Calculated properties

Within harmonic transition-state theory on r2SCAN+rVV10//rev-vdW-DF2, the reaction CFCOH* → CFCO* + H* on Rh(211) (remark: the same calculation in rev-vdW-DF2 missed its lab check on barriers; the slab's lower magnetic state isn't used) is found to have a 200 °C forward rate constant, log10(k/s⁻¹) of 5.3, a 300 °C forward rate constant, log10(k/s⁻¹) of 6.7, a 400 °C forward rate constant, log10(k/s⁻¹) of 7.7, a log10(k_rev/s⁻¹) at 300 °C, per site at unit coverages of 2.1 and a log10 of the reactive sticking coefficient at 300 °C of 0.0.

the surface reaction CH2CN_ads → CHCN_ads + H_ads on single-crystal Ni(111) was studied in harmonic transition-state theory on RPBE//rev-vdW-DF2, where its 200 °C forward rate constant, log10(k/s⁻¹) equals 3.8, its 300 °C forward rate constant, log10(k/s⁻¹) equals 5.4, its 400 °C forward rate constant, log10(k/s⁻¹) equals 6.5 and its log10(k_rev/s⁻¹) at 300 °C, per site at unit coverages equals 6.9.

Within harmonic transition-state theory on rev-vdW-DF2, the reaction CH3CHOH* → CH3CHO* + H* on W(110) (remark: this method missed its lab check on barriers) is found to have a 200 °C forward rate constant, log10(k/s⁻¹) of 9.1, a 300 °C forward rate constant, log10(k/s⁻¹) of 9.7, a 400 °C forward rate constant, log10(k/s⁻¹) of 10.2 and a log10(k_rev/s⁻¹) at 300 °C, per site at unit coverages of -2.7.

Within harmonic transition-state theory on rev-vdW-DF2, splitting of Al(C2H5)Cl2* into AlCl2* + C2H5* on the mixed aluminum/scandium-terminated Al3Sc(111) surface (remark: this method missed its lab check on barriers) is found to have a 200 °C forward rate constant, log10(k/s⁻¹) of 3.3, a 300 °C forward rate constant, log10(k/s⁻¹) of 4.8, a 400 °C forward rate constant, log10(k/s⁻¹) of 5.9, a log10(k_rev/s⁻¹) at 300 °C, per site at unit coverages of 7.0 and a log10 of the reactive sticking coefficient at 300 °C of 0.0.

Within harmonic transition-state theory on rev-vdW-DF2, the surface reaction TiI4(ads) + AlI2(ads) → AlI3(ads) + TiI3(ads) on Al-terminated Al3Ti(110) (remark: this method missed its lab check on barriers; close to its periodic image, so may depend on the cell's size; further bonds break past the saddle) is found to have a log10 of the forward rate constant in s⁻¹ at 200 °C, per site at unit coverages of 10.1, a log10 of the forward rate constant in s⁻¹ at 300 °C, per site at unit coverages of 10.5, a log10 of the forward rate constant in s⁻¹ at 400 °C, per site at unit coverages of 10.8 and a log10(k_rev/s⁻¹) at 300 °C, per site at unit coverages of 9.3.

Within harmonic transition-state theory on rev-vdW-DF2, IrF* + H* → Ir* + HF* on Ir(111) (remark: this method missed its lab check on barriers; the saddle is only one stage's, and another may be higher; DFT didn't follow the whole path) is found to have a log10 of the forward rate constant in s⁻¹ at 200 °C, per site at unit coverages of -2.9, a log10 of the forward rate constant in s⁻¹ at 300 °C, per site at unit coverages of -0.2, a log10 of the forward rate constant in s⁻¹ at 400 °C, per site at unit coverages of 1.8 and a log10(k_rev/s⁻¹) at 300 °C, per site at unit coverages of 11.5.

the reaction Mo(CH3NCH2)(N(CH3)2)* → Mo(N(CH3)2)* + CH3NCH2* on Si-terminated Mo3Si(110) was studied in harmonic transition-state theory on optB88-vdW//rev-vdW-DF2 (remark: the same calculation in rev-vdW-DF2 missed its lab check on barriers), where its 200 °C forward rate constant, log10(k/s⁻¹) equals 2.1, its 300 °C forward rate constant, log10(k/s⁻¹) equals 4.2, its 400 °C forward rate constant, log10(k/s⁻¹) equals 5.7 and its log10(k_rev/s⁻¹) at 300 °C, per site at unit coverages equals 8.9.

the reaction CH3CHCH2* → CH3CHCH* + H* on Al-terminated θ-CuAl2(001) was studied in harmonic transition-state theory on optB88-vdW//rev-vdW-DF2 (remark: the same calculation in rev-vdW-DF2 missed its lab check on barriers), where its 200 °C forward rate constant, log10(k/s⁻¹) equals -0.3, its 300 °C forward rate constant, log10(k/s⁻¹) equals 2.0, its 400 °C forward rate constant, log10(k/s⁻¹) equals 3.7, its log10(k_rev/s⁻¹) at 300 °C, per site at unit coverages equals 1.0 and its log10 of the reactive sticking coefficient at 300 °C equals -5.6.

the reaction C2H5* → CH3CH* + H* on Si-terminated NiSi2(111) was studied in harmonic transition-state theory on rev-vdW-DF2 (remark: this method missed its lab check on barriers), where its 200 °C forward rate constant, log10(k/s⁻¹) equals -5.0, its 300 °C forward rate constant, log10(k/s⁻¹) equals -1.9, its 400 °C forward rate constant, log10(k/s⁻¹) equals 0.3 and its log10(k_rev/s⁻¹) at 300 °C, per site at unit coverages equals 6.7.

the reaction Mo((CH3)3CN)2(N(CH3)2)2* → Mo((CH3)3CN)(N(CH3)2)2* + (CH3)3CN* on Si-terminated hexagonal MoSi2(10-11) was studied in harmonic transition-state theory on rev-vdW-DF2 (remark: this method missed its lab check on barriers; the saddle has no imaginary mode on a rigid slab), where its 200 °C forward rate constant, log10(k/s⁻¹) equals 6.2, its 300 °C forward rate constant, log10(k/s⁻¹) equals 7.3, its 400 °C forward rate constant, log10(k/s⁻¹) equals 8.1, its log10(k_rev/s⁻¹) at 300 °C, per site at unit coverages equals -6.6 and its log10 of the reactive sticking coefficient at 300 °C equals 0.0.

NHNH* dissociation to 2 NH* on the Hf/N termination of HfN(100) was studied in harmonic transition-state theory on optB88-vdW//rev-vdW-DF2 (remark: the same calculation in rev-vdW-DF2 missed its lab check on barriers; the program warned about an electronic state), where its 200 °C forward rate constant, log10(k/s⁻¹) equals 2.8, its 300 °C forward rate constant, log10(k/s⁻¹) equals 4.6, its 400 °C forward rate constant, log10(k/s⁻¹) equals 5.9, its log10(k_rev/s⁻¹) at 300 °C, per site at unit coverages equals -2.7 and its log10 of the reactive sticking coefficient at 300 °C equals 0.0.

the reaction Si3H8* + Cl* → SiH3SiH2SiH2* + HCl* on Si-terminated C54-TiSi2(111) precovered with 10.3 Cl per nm² (1.36 nm² cell) was studied in harmonic transition-state theory on r2SCAN+rVV10//rev-vdW-DF2 (remark: the same calculation in rev-vdW-DF2 missed its lab check on clean surfaces' barriers; the surface itself rearranges; the layer rearranges into a lower form than its reference; an adsorbed state may be short-lived; it may split as it lands; the layer has a lower arrangement that the search missed; the barrier may be too high, as the path starts above the reactants' lowest state; may include a further rebuilding of the surface), where its log10 of the forward rate constant in s⁻¹ at 200 °C, per site at unit coverages equals -24.4, its log10 of the forward rate constant in s⁻¹ at 300 °C, per site at unit coverages equals -18.3 and its log10 of the forward rate constant in s⁻¹ at 400 °C, per site at unit coverages equals -14.0.